First-principles data

We ran isotropic Eliashberg theory in r²SCAN on LaDyAl4 [F-43m] and found that its T<sub>c</sub> (isotropic Migdal–Eliashberg) is 11.6 K. When Hf<sub>2</sub>Ag [I4/mmm, No. 139] is calculated with isotropic Eliashberg theory in r²SCAN, the T<sub>c</sub> (isotropic Migdal–Eliashberg) is 0.0 K. We ran isotropic Eliashberg theory in PBEsol on Zr2CS MAX phase [P63/mmc] and found that its T<sub>c</sub> (isotropic Migdal–Eliashberg) is 0.0 K. When Mg<sub>3</sub>Ga [Pm-3m, No. 221] is calculated with isotropic Eliashberg theory in PBEsol, the T<sub>c</sub> (isotropic Migdal–Eliashberg) is 0.7 K. We ran isotropic Eliashberg theory in PBEsol on ScPdCu<sub>4</sub> [F-43m, No. 216] and found that its T<sub>c</sub> (isotropic Migdal–Eliashberg) is 0.0 K. When Zr<sub>6</sub>ReTe<sub>2</sub> [P-62m, No. 189] is calculated with isotropic Eliashberg theory in PBEsol, the T<sub>c</sub> (isotropic Migdal–Eliashberg) is 5.7 K. When ordered Ta<sub>0.25</sub>Nb<sub>0.75</sub> [Fm-3m, No. 225] is calculated with isotropic Eliashberg theory in PBEsol, the T<sub>c</sub> (isotropic Migdal–Eliashberg) is 12.3 K. We ran isotropic Eliashberg theory in PBEsol on ThRhH6 [F-43m] and found that its T<sub>c</sub> (isotropic Migdal–Eliashberg) is 0.0 K. When Nb2CuZn3 [R-3m] is calculated with isotropic Eliashberg theory in r²SCAN, the T<sub>c</sub> (isotropic Migdal–Eliashberg) is 0.1 K. We ran isotropic Eliashberg theory in PBEsol on Sr<sub>2</sub>RhPtH<sub>6</sub> [Fm-3m, No. 225] and found that its T<sub>c</sub> (isotropic Migdal–Eliashberg) is 0.0 K. We ran isotropic Eliashberg theory in PBEsol on La3Sn [Pm-3m] and found that its T<sub>c</sub> (isotropic Migdal–Eliashberg) is 7.9 K. When ThRhGe<sub>3</sub> [I4mm, No. 107] is calculated with isotropic Eliashberg theory in PBEsol, the T<sub>c</sub> (isotropic Migdal–Eliashberg) is 0.0 K. When ZrBeB [Immm] is calculated with isotropic Eliashberg theory in PBEsol, the T<sub>c</sub> (isotropic Migdal–Eliashberg) is 0.5 K. We ran isotropic Eliashberg theory in r²SCAN on PtCuBe<sub>2</sub> [I4/mmm, No. 139] and found that its T<sub>c</sub> (isotropic Migdal–Eliashberg) is 1.7 K. When SrAu2Si2 [I4/mmm] is calculated with isotropic Eliashberg theory in PBEsol, the T<sub>c</sub> (isotropic Migdal–Eliashberg) is 0.3 K. We ran isotropic Eliashberg theory in PBEsol on Zr<sub>3</sub>O [R-3c, No. 167] and found that its T<sub>c</sub> (isotropic Migdal–Eliashberg) is 0.0 K. When LiPdCuSi [F-43m, No. 216] is calculated with isotropic Eliashberg theory in r²SCAN, the T<sub>c</sub> (isotropic Migdal–Eliashberg) is 0.7 K. When CoTe2 [P-3m1] is calculated with isotropic Eliashberg theory in PBEsol, the T<sub>c</sub> (isotropic Migdal–Eliashberg) is 0.7 K. We ran isotropic Eliashberg theory in PBEsol on Cs<sub>2</sub>AgGeBr<sub>4</sub>Cl<sub>2</sub> [I4/mmm, No. 139] and found that its T<sub>c</sub> (isotropic Migdal–Eliashberg) is 2.3 K. When Hf2O [P-3m1] is calculated with isotropic Eliashberg theory in PBEsol, the T<sub>c</sub> (isotropic Migdal–Eliashberg) is 0.0 K. In experiments on Pd2As (P-62m), the superconducting temperature is 1.7 K (Fe2P type (C22), high-temperature phase). When Pd2As [P-62m] is calculated with isotropic Eliashberg theory in PBEsol, the T<sub>c</sub> (isotropic Migdal–Eliashberg) is 3.1 K. We ran isotropic Eliashberg theory in PBEsol on LaBN [Cmcm, No. 63] and found that its T<sub>c</sub> (isotropic Migdal–Eliashberg) is 5.4 K. When TiCuH [P4/mmm, No. 123] is calculated with isotropic Eliashberg theory in PBEsol, the T<sub>c</sub> (isotropic Migdal–Eliashberg) is 0.2 K. When B2 CaPd is calculated with isotropic Eliashberg theory in PBEsol, the T<sub>c</sub> (isotropic Migdal–Eliashberg) is 0.0 K. When LiTiNbN<sub>3</sub> [Imm2, No. 44] is calculated with isotropic Eliashberg theory in r²SCAN, the T<sub>c</sub> (isotropic Migdal–Eliashberg) is 14.8 K. We ran isotropic Eliashberg theory in PBEsol on La3TlO [Pm-3m] and found that its T<sub>c</sub> (isotropic Migdal–Eliashberg) is 0.0 K. We ran isotropic Eliashberg theory in PBEsol on CsCl-type ScMg and found that its T<sub>c</sub> (isotropic Migdal–Eliashberg) is 0.0 K. Experimentally, Mg2In (P-62m) has a superconducting temperature of 3.2 K. When Mg<sub>2</sub>In [P-62m, No. 189] is calculated with isotropic Eliashberg theory in PBEsol, the T<sub>c</sub> (isotropic Migdal–Eliashberg) is 0.3 K. When Rh4Cd3Sn [Im-3m] is calculated with isotropic Eliashberg theory in PBEsol, the T<sub>c</sub> (isotropic Migdal–Eliashberg) is 0.0 K. We ran isotropic Eliashberg theory in PBEsol on Zr3TcOs2 [P-3m1] and found that its T<sub>c</sub> (isotropic Migdal–Eliashberg) is 0.0 K. We ran isotropic Eliashberg theory in r²SCAN on YScS2 [P-6m2] and found that its T<sub>c</sub> (isotropic Migdal–Eliashberg) is 0.0 K. We ran isotropic Eliashberg theory in PBEsol on SrRh<sub>3</sub>As [P4mm, No. 99] and found that its T<sub>c</sub> (isotropic Migdal–Eliashberg) is 0.7 K.